r2SCAN run on Hf3Zr7Ga3Sb3 [No. 189], recoil-free γ-ray resonance absorption by antimony-121 finished: isomer shift against InSb (Sb) = 2.29 mm/s, quadrupole coupling (Sb) = 4.47 mm/s, field gradient Vzz (Sb) = -10.2 ×10²¹ V/m², field gradient's asymmetry (Sb) = 0.73
r2SCAN+rVV10 run on copper antimony disulfide [No. 62], recoil-free γ-ray resonance absorption by antimony-121 finished: isomer shift against InSb (Sb) = -6.77 mm/s, quadrupole coupling (Sb) = 5.83 mm/s, field gradient Vzz (Sb) = -13.3 ×10²¹ V/m², field gradient's asymmetry (Sb) = 0.36
r2SCAN run on TiRuRhSb [No. 119], recoil-free γ-ray resonance absorption by antimony-121 finished: isomer shift against InSb (Sb) = 3.39 mm/s, quadrupole coupling (Sb) = -1.39 mm/s, field gradient Vzz (Sb) = 3.16 ×10²¹ V/m², field gradient's asymmetry (Sb) = 0.00
r2SCAN+rVV10 run on KZnSb [No. 187], recoil-free γ-ray resonance absorption by antimony-121 finished: isomer shift against InSb (Sb) = 1.35 mm/s, quadrupole coupling (Sb) = 4.37 mm/s, field gradient Vzz (Sb) = -9.98 ×10²¹ V/m², field gradient's asymmetry (Sb) = 0.00
r2SCAN run on Hf3Zr3CuSb2 [P-62m], 121Sb Mössbauer spectrum finished: isomer shift against InSb (Sb) = 2.26 mm/s, quadrupole coupling (Sb) = -0.48 mm/s, field gradient Vzz (Sb) = 1.10 ×10²¹ V/m², field gradient's asymmetry (Sb) = 0.00
r2SCAN run on Ni3Pt4Sb [I4/mmm], 121Sb Mössbauer spectrum finished: isomer shift against InSb (Sb) = 1.93 mm/s, quadrupole coupling (Sb) = 0.52 mm/s, field gradient Vzz (Sb) = -1.18 ×10²¹ V/m², field gradient's asymmetry (Sb) = 0.00
r2SCAN+rVV10 run on Ac3SbN2 [No. 63], recoil-free γ-ray resonance absorption by antimony-121 finished: isomer shift against InSb (Sb) = 0.89 mm/s, quadrupole coupling (Sb) = -0.26 mm/s, field gradient Vzz (Sb) = 0.60 ×10²¹ V/m², field gradient's asymmetry (Sb) = 0.07
r2SCAN+rVV10 run on Na3NpSb3Se8 [R-3m], 121Sb Mössbauer spectrum finished: isomer shift against InSb (Sb) = -8.29 mm/s, quadrupole coupling (Sb) = 1.10 mm/s, field gradient Vzz (Sb) = -2.50 ×10²¹ V/m², field gradient's asymmetry (Sb) = 0.54
r2SCAN run on Ba3FeSb2O9 [No. 12], recoil-free γ-ray resonance absorption by antimony-121 finished: isomer shift against InSb (Sb) = 6.47 mm/s, quadrupole coupling (Sb) = -1.10 mm/s, field gradient Vzz (Sb) = 2.51 ×10²¹ V/m², field gradient's asymmetry (Sb) = 0.82
r2SCAN run on MgAgSb [I-4c2], 121Sb Mössbauer spectrum finished: isomer shift against InSb (Sb) = 0.66 mm/s, quadrupole coupling (Sb) = -2.99 mm/s, field gradient Vzz (Sb) = 6.81 ×10²¹ V/m², field gradient's asymmetry (Sb) = 0.20
r2SCAN run on Hf4ZrMnSb2 [No. 140], recoil-free γ-ray resonance absorption by antimony-121 finished: isomer shift against InSb (Sb) = 2.15 mm/s, quadrupole coupling (Sb) = -6.39 mm/s, field gradient Vzz (Sb) = 14.6 ×10²¹ V/m², field gradient's asymmetry (Sb) = 0.95
r2SCAN run on Mg2CrSbO6 [P21/m], 121Sb Mössbauer spectrum finished: isomer shift against InSb (Sb) = 8.12 mm/s, quadrupole coupling (Sb) = -6.89 mm/s, field gradient Vzz (Sb) = 15.7 ×10²¹ V/m², field gradient's asymmetry (Sb) = 0.27